compound	symmetry	case	functional	remark	result
hexagonal La₂O₃	-	Al_{La}–F_{O} complex, charge +1, on the O site with 6 La at 2.73 Å	r2SCAN	-	average Bader charge of 2 O atoms 1.8 Å from the defect center -1.52 e; average Bader charge of 2 La atoms 2.9 Å from the defect center 2.12 e; O Bader charge (one atom, 3.2 Å from the defect center) -1.52 e; O Bader charge (one atom, 3.3 Å from the defect center) -1.49 e; average Bader charge of 2 La atoms 3.3 Å from the defect center 2.11 e; O Bader charge (one atom, 3.4 Å from the defect center) -1.36 e
OH-terminated β-Ga₂O₃(010) with 5.8 terminal and 5.8 bridging hydroxyls per nm²	-	O atom (in CH4GaO; bonded to H and Ga, and to Ga of the surface; accepting an H bond from O) of the adsorbed product of the step O-GaMe2* + H2O → O-GaMe(OH)* + CH4 (earlier: GaMe3 binds at O-H and loses Me as CH4), coverage 0.73 per nm²	r²SCAN on r²SCAN+rVV10 geometries	the product may have lower forms	ground-state q_Bader(O) -1.29 e; Bader charge of O with the core hole (hole charge included) -0.80 e; core-hole-induced increase in the adsorbate's Bader electron count (overestimates CT) 0.25
bixbyite In2O3	Ia-3	Al on In's site next to W on In's site, charge +3, on the In site with 6 O at 2.13 to 2.23 Å, atom: O with 1 Al at 2.00 Å, 1 W at 2.09 Å, 2 In at 2.33 to 2.40 Å and 1 O at 2.55 Å, 2.0 Å from the defect	r2SCAN	-	O Bader charge q (ground state) -1.35 e; Bader charge difference Δq of O (defective minus pristine crystal) -0.06 e
monoclinic HfO2	P21/c	Lu on Hf's site next to Nb on Hf's site, charge 0	r2SCAN	-	O Bader charge (one atom, 0.6 Å from the defect center) -1.21 e; average Bader charge of 2 O atoms 2.4 Å from the defect center -1.31 e; O Bader charge (one atom, 2.5 Å from the defect center) -1.31 e; O Bader charge (one atom, 2.8 Å from the defect center) -1.23 e; average Bader charge of 2 O atoms 2.9 Å from the defect center -1.35 e; O Bader charge (one atom, 3.0 Å from the defect center) -1.26 e
amorphous Si2N2O with 1.7 NH2, 3.4 OH and 3.4 NH per nm²	-	O atom (bonded to N and Si of the surface) of adsorbed atomic O, coverage 0.85 per nm²	r²SCAN on r²SCAN+rVV10 geometries	one small patch, and a learned potential made the glass; the surface is metastable, as it has a lower form; a bond of the surface opens	ground-state q_Bader(O) -1.01 e; Bader charge of O with the core hole (hole charge included) -0.60 e; core-hole-induced increase in the adsorbate's Bader electron count (overestimates CT) 0.59
amorphous Al₂O₃ surface with OH at an areal density of 7.2 nm⁻²	-	surface O atom (bonded to H and 2 Al; donating an H bond to O; 3.4 Å below the adsorbate-free surface's top heavy atom) beside intact adsorbed Ta(NMe2)5, coverage 0.45 per nm²	r²SCAN on r²SCAN+rVV10 geometries	one small patch, and a learned potential made the glass; the surface is metastable, as it has a lower form; partly dissociated, with a bond stretched by over 18%; at best metastable, as a reacted form is lower; a bond of the surface opens	ground-state q_Bader(O) -1.54 e; Bader charge of O with the core hole (hole charge included) -0.91 e
hexagonal MoP	P6̄m2	interstitial O (Oᵢ) diffusion, at the highest saddle for diffusion in three dimensions, O next to 1 P and 1 Mo	r2SCAN	-	q_Bader(O) -1.42 e; V_Bader(O) 8.7 Å3
hydroxylated w-ZnO(0001) with a bridging OH coverage of 5.6 nm⁻²	-	surface O atom (bonded to H and Zn, and to Sn of the adsorbate; donating an H bond to O; 0.6 Å above the adsorbate-free surface's top heavy atom) beside the adsorbed product of the step O-H* + Sn(tBu)(NMe2)3 → O-Sn(tBu)(NMe2)2* + HNMe2, coverage 0.92 per nm²	r²SCAN on r²SCAN+rVV10 geometries	the slab has an unscreened polarization field; the product may have lower forms	ground-state q_Bader(O) -1.30 e; Bader charge of O with the core hole (hole charge included) -1.03 e
clean (110)-oriented In₀.₅Ga₀.₅As surface	-	O atom (bonded to Ru, and to Ga and In of the surface) of intact adsorbed RuO4, coverage 0.69 per nm²	r²SCAN on r²SCAN+rVV10 geometries	the alloy is an ordered stand-in; a bond of the surface opens	ground-state q_Bader(O) -1.03 e
monoclinic ZrO2	P21/c	Ca on Zr's site next to Hf on Zr's site, charge -2, atom: O with 2 Zr at 2.11 to 2.19 Å, 1 Hf at 2.14 Å and 1 Ca at 2.29 Å, 2.1 Å from the defect	r2SCAN	-	O Bader charge q (ground state) -1.35 e; Bader charge difference Δq of O (defective minus pristine crystal) 0.01 e
Ge(100)(2×1) with 0.5 ML OH and 0.5 ML H paired on each dimer, with OH confined to one side of the row	-	O atom (bonded to Mo; accepting an H bond from O; one of 2 alike) of intact adsorbed MoO2Cl2, coverage 0.78 per nm²	r²SCAN on r²SCAN+rVV10 geometries	less sure, as electrons probably drifted into a level that the hole pulls down	Bader charge of O with the core hole (hole charge included) -0.55 e; core-hole-induced increase in the adsorbate's Bader electron count (overestimates CT) 0.36
anatase TiO₂	-	point defect Bi_{Ti}, charge -1, atom: O with 2 Ti at 1.91 to 1.95 Å and 1 Bi at 2.30 Å, 2.3 Å from the defect	r2SCAN	-	O Bader charge q (ground state) -1.17 e; Bader charge difference Δq of O (defective minus pristine crystal) -0.01 e